Computed values

| formula | symmetry | method | mean lattice thermal conductivity at 300 K by the Boltzmann equation in PBEsol [W/(m K)] |
|---|---|---|---|
| trigonal yttrium copper selenide YCuSe₂ | P3m1, #156 | Boltzmann equation in PBEsol | 4.38 |